Simulation summary

Task: estimate the HSE06 on r2SCAN+rVV10 geometries result for a free-standing ZrO2 slab (parent phase: polar orthorhombic Pca21, orientation: (001), cation layers: 2) (uncapped clean surfaces, c-axis polar, sides named for the polarization inherited from the bulk on cutting) (remark: not checked against measurements).
Answer: energy of the uncleaved crystal above the bulk monoclinic phase (space group P21/c) 62.7 meV per cation

Q: What does LDA on r2SCAN+rVV10 geometries give for a free-standing HfO2 slab (parent phase: polar orthorhombic Pca21, orientation: (111), cation layers: 5) (polarization along c, H2O adsorbed on both sides, 6 per side per 45 Å² surface cell) (remark: not checked against measurements)?
A: The energy of the uncleaved crystal above the bulk monoclinic phase (space group P21/c) is 48.6 meV per cation.